Simulation summary

La2Se3 [Pnma, No. 62]; r2SCAN+rVV10; volume: 28.0 Å³/atom
Cd4Ti8N7 [P-3m1]; r2SCAN; Wulff-shape surface energy Σγ_hkl A_hkl/ΣA_hkl: 0.84 J m⁻²; percentage area of the main crystallographic form in the equilibrium habit: 66 %; flatness of the Wulff construction: 3.65; equilibrium crystal shape (ECS) elongation: 1; sphericity of the equilibrium crystal shape: 0.67; energy of formation of a 5 nm nanocrystal: -1.349 eV/atom